r2SCAN shifted to the HSE06 gap with spin–orbit coupling gives Bi2TeSI2 [Pm] a refractive index at 589 nm (along b) of 3.68, a refractive index at 589 nm (at 11° from a) of 3.62 and a refractive index at 589 nm (at 12° from c) of 3.72.
r²SCAN predicts that trigonal Ac2ONF [P3m1] has an energy above hull of 16 meV/atom, a cohesive energy of 6.09 eV/atom, a density of 8.73 g/cm³ and a formation energy with spin-orbit coupling of -2.976 eV/atom.
r²SCAN predicts that hexagonal Sc4InN3 [P63/mmc] has a mean Bader charge (Sc) of 1.73 e, a mean Bader charge (In) of -1.11 e and a mean Bader charge (N) of -1.94 e.
r²SCAN predicts that trigonal Ti3AuCN [P-3m1] has a resistivity times mean free path along worst axis of 48.3 ×10⁻¹⁶ Ω m².
r2SCAN+rVV10 predicts that monoclinic Rb2MgBr4 [P21/m] has a hole mass (along b) of 0.48 m_e.
r²SCAN predicts that hexagonal Ta2RhGa3 [P63/mmc] has a permittivity at 633 nm (ε1) of 1.8 and a permittivity at 633 nm (ε2) of 18.
r2SCAN shifted to the HSE06 gap gives Y2Ag3BiS6 [C2/m] a refractive index at 589 nm (at 29° from a) of 3.13, a refractive index at 589 nm (at 39° from c) of 3.34 and a refractive index at 589 nm (along b) of 3.37.
r²SCAN gives LaAu2Sn [P63/mmc] a volume of 24.2 Å³/atom.
r²SCAN predicts that RbCaF3 [Pm-3m] has an elastic constant (C11) of 121 GPa, an elastic constant (C12) of 22.1 GPa and an elastic constant (C44) of 20.9 GPa.
r2SCAN+rVV10 gives rhombohedral Zr3TaSe8 [R-3m] a wavelength (dip in reflectance) of 400 nm and a reflectance (dip in reflectance) of 19 %.
r²SCAN predicts that monoclinic Ba3PdIn [C2/m] has an electrons outside the atoms per formula unit of 0.08.
r²SCAN gives Ca2CuFeO3S [P4/nmm] a Neel temperature of 459 K, a mean field temperature of 1080 K, a Curie Weiss temperature of -1120 K, a magnon bandwidth of 120 meV and a fastest magnon speed of 49 km/s.